DFT results

HISS run on N on O's site near the interface of amorphous HfO2 on amorphous InGa3Zn2O8, 2.3 Å into the amorphous InGa3Zn2O8 from interface 1, at a site bonded to 2 Ga + 1 In (remark: one site in one model; a metastable level in HSE06; the glass itself may hold the carrier; includes a wider rearrangement of the stack; not converged with the cell's size; the same calculation in HSE06 missed its lab check) finished: +3/+2 CTL referenced to the VBM of amorphous InGa3Zn2O8 = 2.91 eV
HSE06 run on C on O's site with added H near the interface of amorphous Al2O3 on amorphous InGa3Zn2O8, 1.0 Å into the amorphous InGa3Zn2O8 from interface 1 (remark: one site in one model; a metastable level; the glass itself may hold the carrier; the passivant doesn't stay bonded at the defect; includes a wider rearrangement of the stack; an unsure charge correction; its depth differs with its charge; this method missed its lab check) finished: +3/+2 CTL referenced to the VBM of amorphous InGa3Zn2O8 = 2.67 eV